{"formula": "BaSc2HfO6", "sg": "P4/mmm", "xc": "MACE-MPA-0 (machine-learned potential)", "wavenumber of the lowest-lying optical phonon at the Brillouin zone centre (negative if imaginary) [1/cm]": -252.0}
{"formula": "ScAlN2", "sg": "R3m", "xc": "GGA-PBE", "wavenumber of the lowest-lying optical phonon at the Brillouin zone centre (negative if imaginary) [1/cm]": 165.3, "average ε_∞": 5.966, "mean long-wavelength refractive index": 2.442, "optical anisotropy Δn (n_e − n_o)": -0.061}
{"formula": "BaSrFeH6", "sg": "F-43m", "xc": "SevenNet-0 (machine-learned potential)", "wavenumber of the lowest-lying optical phonon at the Brillouin zone centre (negative if imaginary) [1/cm]": 85.63}
{"formula": "WMo2Si6", "sg": "C222", "case": "+2% axial strain in the [100] direction", "xc": "r²SCAN", "wavenumber of the lowest-lying optical phonon at the Brillouin zone centre (negative if imaginary) [1/cm]": 175.4}
{"formula": "anti-CdI2-type ditantalum carbide", "case": "-2.4% isotropic strain within the (0001) plane", "xc": "GGA-PBEsol", "wavenumber of the lowest-lying optical phonon at the Brillouin zone centre (negative if imaginary) [1/cm]": 131.8}
{"formula": "Zr8Mo4CN3", "sg": "P-3m1", "xc": "GGA-PBEsol", "wavenumber of the lowest-lying optical phonon at the Brillouin zone centre (negative if imaginary) [1/cm]": -53.72}
{"formula": "La2ScGaO6", "sg": "Fm-3m", "xc": "SevenNet-l3i5 (machine-learned potential)", "wavenumber of the lowest-lying optical phonon at the Brillouin zone centre (negative if imaginary) [1/cm]": -235.4}
{"formula": "YLuSi2O7", "sg": "C2", "case": "P = 6 GPa", "xc": "GGA-PBEsol", "wavenumber of the lowest-lying optical phonon at the Brillouin zone centre (negative if imaginary) [1/cm]": 97.12, "average ε_∞": 3.328, "mean long-wavelength refractive index": 1.824}
{"formula": "SrPbTi2O6", "sg": "Pmm2", "case": "+1.5% [001]/[100] shear strain", "xc": "r²SCAN", "wavenumber of the lowest-lying optical phonon at the Brillouin zone centre (negative if imaginary) [1/cm]": 68.04, "average ε_∞": 5.792, "mean long-wavelength refractive index": 2.407, "measured": "Pb0.5Sr0.5TiO3 (alloy): refractive index = 2.27 (film, at 532 nm)"}
{"formula": "Nb2CN", "sg": "P4/mmm", "xc": "GGA-PBE", "wavenumber of the lowest-lying optical phonon at the Brillouin zone centre (negative if imaginary) [1/cm]": 154.2}
{"formula": "Ag5CuSn2", "sg": "Pm", "xc": "PET-MAD-S 1.6 (machine-learned potential)", "wavenumber of the lowest-lying optical phonon at the Brillouin zone centre (negative if imaginary) [1/cm]": 60.64}
{"formula": "ScZnAlC2", "sg": "P-4m2", "case": "P = 12 GPa", "xc": "GGA-PBEsol", "wavenumber of the lowest-lying optical phonon at the Brillouin zone centre (negative if imaginary) [1/cm]": 108.9}
{"formula": "ZrSi3C2Ge2", "sg": "P3m1", "xc": "MACE-MPA-0 (machine-learned potential)", "wavenumber of the lowest-lying optical phonon at the Brillouin zone centre (negative if imaginary) [1/cm]": 33.59}
{"formula": "InAlPSb", "sg": "P3m1", "case": "+0.75% isotropic strain within the (11-20) plane", "xc": "PET-OMAD-S (machine-learned potential)", "wavenumber of the lowest-lying optical phonon at the Brillouin zone centre (negative if imaginary) [1/cm]": 47.43}
{"formula": "ordered Mg0.5Zn0.5O", "sg": "R-3m", "case": "+2.4% isotropic strain within the (0001) plane", "xc": "GGA-PBEsol", "wavenumber of the lowest-lying optical phonon at the Brillouin zone centre (negative if imaginary) [1/cm]": 153.3, "average ε_∞": 4.132, "mean long-wavelength refractive index": 2.033, "optical anisotropy Δn (n_e − n_o)": -0.037}
{"formula": "AgCuO4", "sg": "Imma", "xc": "MACE-MPA-0 (machine-learned potential)", "wavenumber of the lowest-lying optical phonon at the Brillouin zone centre (negative if imaginary) [1/cm]": 71.21}